Computed values

1. Langmuir–Hinshelwood step N₂H₄* + Cl* → NH₂NH* + HCl* on the (211) surface of Rh precovered with 5.6 Cl per nm², supercell area of 1.07 nm²: harmonic transition-state theory on r2SCAN+rVV10//rev-vdW-DF2 (remark: the same calculation in rev-vdW-DF2 missed its lab check on clean surfaces' barriers; the slab's lower magnetic state isn't used) log10 of the forward rate constant in s⁻¹ (200 °C, per site at unit coverages) -3.0, log10 of the forward rate constant in s⁻¹ (300 °C, per site at unit coverages) -0.1, log10 of the forward rate constant in s⁻¹ (400 °C, per site at unit coverages) 2.0, log10 of the backward rate constant in s⁻¹ (300 °C, per site at unit coverages) 5.4
2. the reaction chd* → cyclo[CH2CHCHCHCHCH]* + H* on Ru(0001) precovered with 1.3 PhEt per nm², 1.59 nm² cell, PhEt: ethylbenzene, chd: 1,3-cyclohexadiene: harmonic transition-state theory on optB88-vdW//rev-vdW-DF2 (remark: the same calculation in rev-vdW-DF2 missed its lab check on clean surfaces' barriers; may be too fast, as any rise to the separated fragments isn't counted) log10 of the forward rate constant in s⁻¹ (200 °C) 13.0, log10 of the forward rate constant in s⁻¹ (300 °C) 13.0, log10 of the forward rate constant in s⁻¹ (400 °C) 13.0